Computed values

[RPBE] diffusion of the interstitial C along the coincidence interface of RhAl(110) with O-terminated α-quartz SiO2(0001), 10:6 coincidence cell, rotation angle 0°, SiO2 strained by 0.9% and -1.1% (remark: the same calculation in r2SCAN missed its lab check; an idealized interface; metastable, as the host can rebuild around the defect): point-defect segregation energy from bulk RhAl (negative if exothermic) = -3.60 eV